Computed values

crystal; space group; system; theory; remark; result
amorphous phase of In-Ga-Zn-O with 4:1:1 cation stoichiometry; -; "Ga atom (bonded to 4 O; 3.77 Å from the defect) at interstitial H (charge -1; as H on metal; nearest metals In at 1.8 Å, In at 2.1 Å, Zn at 3.0 Å, In at 3.1 Å and In at 3.4 Å)"; LAK on r2SCAN geometries; "such values missed their lab check; a learned potential made the glass; usually not the lowest form at this charge"; NQCC C_Q for Ga-71 6.6 MHz
Cl-modified W(110) (3.5 Cl nm⁻² added to the bare surface); -; recoil ejection of WCl from the surface, kick along the outward normal to the group WCl as a whole with ligands that it shared with its neighbours, which has 10 W-W and 2 Cl-W bonds to the surface and whose W lies 1.91 Å below the highest atom, 0.85 nm² cell at 0 K; PBEsol on r2SCAN geometries; the same calculation in r2SCAN missed its lab check on differences between elements' cohesive energies; single-point removal energy of neutral WCl with no geometry optimization 12.17 eV
the gas-phase dissociative electron attachment e⁻ + LaH(tBu)2 → La(tBu)2⁻ (rearranged) + H; -; -; B2GP-PLYP-D3(BJ)//ωB97X-D3(BJ); not checked against measurements; thermochemical threshold E_th(0 K) 2.18 eV
MgZn3Se4; P-43m; Co on Zn's site, an ordered alloy; r2SCAN with HSE06 band edges; this method missed its lab check on levels; "ZPL energy for hole capture by the -1 charge state 2.47 eV; d_FC (hole capture, initial charge state -1) 0.23 eV; ⟨ħω⟩ (h⁺ capture, initial q = -1) 25 meV; lower bound to the Huang-Rhys S factor for hole capture at a centre in charge state -1 9.3; classical energy barrier for hole capture by multiphonon emission at charge -1 5.43 eV; PL FWHM (300 K, hole capture, initial charge -1) 0.27 eV"
Al3 N4 Y1; Cm; O(i) defect, ordered phase of the alloy; r2SCAN; -; Bader charge on O for defect charge state q = +2 -1.63 e
fluorinated (-111)-oriented slab of monoclinic ZrO2 with 18.0 × 10¹⁴ fluorine atoms per cm²; -; ligand transfer F* + AlCl3 → Cl* + AlFCl2, which hands Cl to a top Zr atom (originally bonded to 5 F and 3 O), surface unit cell of 1.33 nm²; r2SCAN+rVV10; "this method missed its lab check on barriers; a higher saddle may lie on the way; a more strongly bound state lies off this path; the starting site has a lower form; the surface is metastable, as it has a lower form"; overall activation energy with desorption included, taken as the largest climb from any state to a later one 1.67 eV
alpha-quartz silica; -; Zr(Si)–Zr(Si) complex, charge +1, spin 1/2, about C1 symmetry, nucleus: Si with 4 O at 1.59 to 1.63 Å, 3.5 Å from the atom with the most spin; PBEsol on HSE06 geometries; -; Voronoi atomic spin population ρ 0.000 electrons
SiO2/Si0.75Ge0.25(001) interface with the Si0.75Ge0.25 strained to Si; -; Si dangling bond (backed by two Si and one Ge, a model of the Pb1 centre) near the interface, 1.0 Å into the Si0.75Ge0.25 from interface 1, total charge 0, reaction: Si-F + H2O → Si-OH + HF; r2SCAN + harmonic transition-state theory; "one path at one site in one model; a higher saddle may be missing; only H's modes are counted, with one too many at the saddle; no tunnelling; not checked against measurements"; "deuterium kinetic isotope effect (k_H/k_D) on the forward rate constant at 125 °C 0.9; deuterium kinetic isotope effect (k_H/k_D) on the forward rate constant at 400 °C 1.0; ratio of reverse rate constants for H and D, k_r(H)/k_r(D), at 125 °C 0.7; ratio of reverse rate constants for H and D, k_r(H)/k_r(D), at 400 °C 0.9"
wurtzite AlN; P63mc; Ta on Al's site, charge +1, spin 1/2, about Cs symmetry, nucleus: Al with 4 N at 1.86 to 1.90 Å, 3.2 Å from the atom with the most spin, mean of 2 alike; PBEsol on HSE06 geometries; -; Voronoi atomic spin population ρ 0.009 electrons
chlorinated m-HfO2(-111) with 9.2 Cl/nm²; -; reaction Hf* + 4 Cl* + SMe2(g) → Hf vacancy + HfCl4(SMe2)(g) at a top Hf atom (originally bonded to 4 O and 3 Cl), surface unit cell of 1.31 nm²; ωB97M-V//r2SCAN+rVV10; "not checked against measurements; includes the strain of a crowded layer; may include a rearrangement of the surface"; ΔE_rxn per atom removed (overall reaction) 0.95 eV
thermal ALD of HfN on Hf/N-terminated HfN(100) from HfCpCl3, then (CH3)2NNH2; -; doses: 10 Pa for 2 s then 100 Pa for 10 s, with 5 s purges; a mean-field microkinetic model on rev-vdW-DF2 (worse than guessing on published processes); "this model missed its lab check; the model lacks some of a nitride's states, so a lack of growth may be false; growth from the precursor alone may be false; the model has no sink for the precursor's carbon, so any that stays limits growth; saturation is unsure, as dense layers rebuild the surface; no growth of HfN; that may be false, as this functional puts deposition too far uphill"; "net Hf deposition per ALD cycle at 100 °C 0.00 atoms/nm²; net N deposition per ALD cycle at 100 °C 0.00 atoms/nm²; net Hf deposition per ALD cycle at 200 °C 0.00 atoms/nm²; net N deposition per ALD cycle at 200 °C 0.00 atoms/nm²"
amorphous phase of In-Ga-Zn-O with 1:2:1 cation stoichiometry; -; "O atom (neighbours Ga at 1.86 Å (which has 4 O), Ga at 1.88 Å (4 O), Zn at 1.90 Å (3 O); 2.85 Å from the defect) at an O vacancy (charge +2; the missing O was bonded to 1 In, 1 Ga and 2 Zn; nearest metals Ga at 2.5 Å, In at 2.6 Å, Zn at 2.6 Å, Zn at 3.4 Å and Ga at 3.5 Å)"; LAK on r2SCAN geometries; "such values missed their lab check; a learned potential made the glass"; "oxygen-17 quadrupolar coupling C_Q 6.24 MHz; asymmetry η_Q of the quadrupole coupling tensor 0.30"
β-Si3N4(10-10) (bare, then 2 N exchanged for 3 O, 3.0/nm²); -; recoil ejection of Si from the surface, out-of-plane outward kick to Si, recoil energy 22.08 eV, surface bonds 1 Si-N and 3 Si-O, 1.04 Å below the highest atom, 1.32 nm² cell, T 0 K, one MD run; r2SCAN molecular dynamics; -; "kinetic energy of the silicon atom's motion normal to the surface at 4.48 fs into the trajectory 18.75 eV; kinetic energy of the silicon atom's motion normal to the surface at 9.55 fs into the trajectory 14.26 eV; kinetic energy of the silicon atom's motion normal to the surface at 14.19 fs into the trajectory 12.62 eV; kinetic energy of the silicon atom's motion normal to the surface at 20.14 fs into the trajectory 10.81 eV; kinetic energy of the silicon atom's motion normal to the surface at 26.73 fs into the trajectory 7.99 eV; kinetic energy of the silicon atom's motion normal to the surface at 33.18 fs into the trajectory 5.53 eV"
fluorinated (110) face of rutile-phase SnO2 carrying 9.3 fluorine atoms per square nanometer; -; reaction Sn(OiPr)2* + F* + iPrOH(g) → Sn(OiPr)3* + HF(g) at a top Sn atom (originally bonded to 5 O and 1 F), surface unit cell of 1.29 nm²; RPBE//r2SCAN+rVV10; "not checked against measurements; a state may be metastable; sensitive to the slab's thickness"; reaction energy of the ligand's uptake 0.98 eV
diffusion of the interstitial H along the coincidence interface of Si-terminated NiSi2(111) with Ti-terminated TiN(111); -; 7:12 surface unit cells, twist angle 10.9°, in-plane strain in TiN of -2.8% and -2.8%; r2SCAN; "this method missed its lab check; an idealized interface"; "migration barrier along [-101] 1.12 eV; migration barrier along [1-21] 1.12 eV; lowest activation energy for migration along the boundary minus that in the bulk 0.84 eV; migration barrier in the easiest direction minus the bulk's, plus the segregation energy -1.22 eV"
near-interfacial O_i defect in an a-HfO2/a-Al2O3 stack; -; depth 1.8 Å in a-HfO2 from interface 1, q = +2: 2 Al and 1 O neighbours, q = -2: 4 Al neighbours, E_F = E_VBM(a-HfO2), referenced to gas-phase O2; HSE06; "one site in one model; the defect moves or rebonds away from this site; its depth differs with its charge; not checked against measurements"; E_f (q = +2) -0.52 eV
an α-In2Se3-type monolayer of Al2Se2Te (Se-Al-Te-Al-Se from the bottom); -; in a form with sixfold metals and the middle anion centred (AbCaB), on the polar form's lattice; r2SCAN+rVV10; "not checked against measurements; the gap closes away from the polar form, so it's sensitive to the k-mesh"; total-energy difference E − E(polar) 92.94 meV per 5-atom cell
BH2 adsorbed on Rh(111) precovered with 1.3 hfac per nm²; -; 1.57 nm² cell, hfac: hexafluoroacetylacetonate; rev-vdW-DF2; -; "q_ads (Bader) 0.16 e; change in work function due to adsorption -0.02 eV; upper end of the adsorbate's harmonic vibrational spectrum 2498 cm^-1"
CuAu-type In0.5Ga0.5As; -; C(As)–Sn(In) complex, In and Ga in alternate (001) planes (the real alloy is mostly random), charge 0, atom: Ga with 1 C at 2.07 Å and 3 As at 2.53 to 2.55 Å, 2.1 Å from the defect; PBEsol ΔSCF on r2SCAN geometries; "such values missed their lab check, which had only other elements; one k-point can split like atoms by about 0.3 eV"; Ga 2p core-level shift relative to the perfect crystal -0.05 eV
porous OSG (SiCOH) with CH3/Si = 2/3 (Si27C18O45H54 cell); -; reaction Si-CH3 + H2S → Si-SH + CH4 of one molecule with one Si-CH3 bond, in the activated complex, from one site chosen for its low-lying saddle point, scissile bond 1.84 Å, target Si with a first shell of 3 O and 1 C, leaving C with 3 H and 1 Si at 111°, 111° and 112° to the scissile bond; r2SCAN+rVV10; the glass is a bond-switching model; "Bader charge on Si at the site of attack 3.14 e; partial charge (Bader) on the leaving C -0.57 e; Bader charge q of the S from the incoming molecule -0.49 e; atoms-in-molecules (AIM) net charge of the transferred hydrogen 0.14 e"
subsurface P_i in Al3Ti(110) (Al termination); -; 1.4 × 10¹⁴ P atoms/cm², most stable position down to a depth of 2.15 Å; rev-vdW-DF2; "a host atom moved far off its site; metastable, as a structure with a displaced host atom lies over 1 eV lower"; "perpendicular height of phosphorus measured from the outermost atoms of the clean surface -1.31 Å; shortest P–Al distance 2.25 Å; shortest P–Ti distance 2.63 Å; AIM atomic charge q_P -2.53 e"
Al2O3 (amorphous, 7.2 surface OH per nm²); -; "C atom (bonded to 3 H and C; one of 3 alike) of intact adsorbed tBuNH2, adsorbed at a surface density of 0.90 × 10¹⁴ per cm²"; r2SCAN ΔSCF on r2SCAN+rVV10 geometries; "not checked against measurements; one small patch, and a learned potential made the glass; the surface is metastable, as it has a lower form"; core-level C 1s binding-energy shift (relative to C bonded to 3 H and C in gaseous tBuNH2) 0.23 eV
copper(I) iodide (CuI); F-43m; shear plane (111), shear direction [-1-12], remaining stresses zero; r2SCAN; -; "strain normal to the shear plane at 21% shear strain 0.6 %; strain normal to the shear plane at 24.5% shear strain 1.0 %; strain normal to the shear plane at 28% shear strain 1.6 %; strain normal to the shear plane at 29.8% shear strain 2.0 %; strain normal to the shear plane at 31.5% shear strain 2.6 %"
freestanding (111)-oriented Hf0.5Zr0.5O2 thin film 10 cation layers thick, cut from the ferroelectric orthorhombic Pca2_1 phase; -; spontaneous polarization along c, Hf and Zr on alternating atomic planes, 1 F⁻ per 45 Å² added at the positive surface with an equal number of O exchanged for F at the negative one; r2SCAN+rVV10; not checked against measurements; "specific surface energy (mean of both faces, relative to the crystal and free HF and H2O at 0 K) 1.06 J m-2; E_form referenced to monoclinic P21/c bulk and free molecular HF and H2O at 0 K 188.8 meV per cation; ΔE_bulk of the parent phase relative to the m-phase (P21/c) 38.7 meV per cation; energy change ΔE on adding charges to the faces of the bare film by uptake of HF and loss of H2O (per pair, negative when favoured) -4.295 eV; vacuum level difference between the polar faces (positive minus negative) 0.83 eV; IE shift vs. bare film (from bulk E_v, avg. of both faces) 0.10 eV"
ZnTe (F-43m) with P on 1.56% of the Te sites (2.8×10²⁰ cm⁻³); -; periodic array of neutral dopants, at the undoped r2SCAN+rVV10 lattice, no spin-orbit coupling; r2SCAN; not checked against measurements; distance of E_F below the VB edge (undoped host, equal number of holes, jellium countercharge) 0.102 eV
aqueous cleavage of the Ge-Ge bond of GeH2-Ge on an edge of a ten-atom cage cut from germanium and capped with H, as on a (100) face (a cluster model of germanium) by F⁻; -; direct mechanism with no adduct intermediate, 3 additional explicit waters, etchant concentration 1 mol/L; ωB97M-V/C-PCM//B3LYP-D4; "this method missed its lab check; the change with temperature is unreliable; ωB97M-V's barriers for Ge and SiGe are far above those from measured etch rates"; decadic logarithm of the Eyring–Polanyi rate per bond in s⁻¹ at 80 °C with etchant at 1 mol dm⁻³ -11.1
bare Al(111) surface; -; ordered monolayer of the thiol C7H8S (R-SH → RS* + ½ H2, R = benzyl), packing density 3.63 molecules/nm², 1 per supercell; rev-vdW-DF2; "this kind of calculation missed its lab check; such tilts were far too large"; polar angle of the tail axis measured from the substrate normal 46 deg
CH2CCH2 adsorbed on Si-terminated NiSi2(111) precovered with 5.2 CH3 per nm²; -; 1.15 nm² cell; rev-vdW-DF2; -; "q_ads (Bader) -1.73 e; change in work function due to adsorption -0.34 eV; upper end of the adsorbate's harmonic vibrational spectrum 3037 cm^-1"
F_i in amorphous InGaZnO4 with a low mass density of 5.24 g/cm³; -; site where it relaxes to a fluoride ion in charge state -1, F coordinated to two In atoms at 2.16 and 2.18 Å, E_F at the CBM, relative to ½F2; r2SCAN; "a learned potential made the glass; not checked against measurements; one site in one model"; E_f (q = -1) -3.37 eV
GaF3(01-12), fivefold site; -; "ligand transfer F* + SiCl4 → Cl* + SiFCl3, which hands Cl to a top Ga atom (originally bonded to 5 F; already with 2 Cl in place of as many F), surface unit cell of 2.01 nm²"; RPBE//r2SCAN+rVV10; "not checked against measurements; other bonds change too"; reaction energy to the adsorbed products, referenced to the separated reactants, excluding desorption 0.21 eV
4H-silicon carbide; -; Ge(Si)–V(C) complex, ground-state structure at each charge state q; HSE06; not checked against measurements; "min eig(P_ij), elastic dipole tensor, q = +1, E_F − E_VBM = 0 (positive for expansion) -4.0 eV; intermediate principal value of the elastic dipole tensor (positive = expansive) for charge state +1, Fermi level at the VBM -1.2 eV; highest principal component of the elastic dipole tensor, P_max (charge state +1, Fermi level at the valence band maximum, positive for expansion of the host) 9.5 eV"
clean rutile GeO2(110) slab; -; ordered monolayer of the amine C8H19N (R-NH2 → RNH2*, R = octyl), packing density 2.8 molecules/nm², 1 per supercell; rev-vdW-DF2; "this kind of calculation missed its lab check; sensitive to the slab's thickness"; molecular layer thickness, taken as the vertical distance from the uncoated surface's top atom to the layer's top atom, H not counted 5.9 Å